| Formula | Case | Method | Remark | Molecular adsorption energy (negative if bound) [eV] |
|---|---|---|---|---|
| (2×1)-reconstructed Si(100) with each dimer capped by one NH$_2$ and one H (NH$_2$ groups all on the same side of the row) | tricarbonyl(trimethylenemethane)ruthenium adsorbed on a full inhibitor layer of butanethiol (bound by BuSH + NH2* → C4H9S* + NH3; 3.4 per nm²), 1.18 nm² surface unit cell | r²SCAN+rVV10 | not checked against measurements | -0.47 |